Computed values

LAK on r2SCAN geometries gives an O atom (bonded to 1 In, 1 Ga and 1 Zn at 1.85 to 2.08 Å) in non-crystalline InGaZnO₄ formed by cooling at 270 kelvin per picosecond (pristine, quenched model 3) (remark: such values missed their lab check; a learned potential made the glass) a ¹⁷O quadrupole coupling constant (C_Q) of 4.07 MHz.